Computed values

DFT (r2SCAN) gives a Ge_P center in GaP (most stable geometry for each charge state) (remark: not checked against measurements) a relaxation volume in charge state 0 of 5.9 Å^3, a dE_f/dε for biaxial strain in the (001) plane, tension positive, q = 0 of -37 meV/%, a strain derivative of the defect formation energy for uniaxial stress along [110] (tensile strain positive), charge state 0, minimum over defect orientations of -40 meV/% and a rate of change of the formation energy with uniaxial-stress tensile strain along [110], q = 0, highest value over orientations of 3 meV/%. TASK gives O interstitial near the Si4O5N2–Si(001) interface (5.0 Å into the amorphous Si4O5N2 from interface 2, bonded to 1 N + 1 Si at charge 0, bonded to 2 Si at charge -2) (remark: one site in one model; a metastable level in HSE06; not converged with the cell's size; its depth differs with its charge; the same calculation in HSE06 missed its lab check) a 0/-1 trap level above the silicon valence band edge of 0.13 eV and a -1/-2 trap level above the silicon valence band edge of 0.12 eV.